Simulation summary

Compound	Case	Theory	Remark	Binding energy E_b of the cobalt 2p3/2 level with respect to the Fermi energy after calibration to one experimental line [eV]
CoSi2(111) without adsorbates, its outer trilayer consisting of one Co plane between two Si planes	surface Co atom (bonded to 7 Si, and to C of the adsorbate; 0.3 Å below the adsorbate-free surface's top heavy atom) beside reacted Mo(CO)6 (split into C5MoO5 (on Co and Si) and CO (on Co)), coverage = 0.91/nm2	PBEsol ΔSCF on r2SCAN+rVV10 geometries	its lab check passed, but had no case like this; its calibration, in a metal, may not carry over; other products may be lower	779.09
adsorbate-free Co (0001) facet	surface Co atom (bonded to 9 Co, and to O of the adsorbate; 0.1 Å above the adsorbate-free surface's top heavy atom; one of 9 alike) beside reacted O3 (split into 3 × O (on Co)), coverage = 1.19/nm2	RPBE ΔSCF on r2SCAN+rVV10 geometries	its calibration, in a metal, may not carry over; other products may be lower; about the mean of a spin-split line	778.33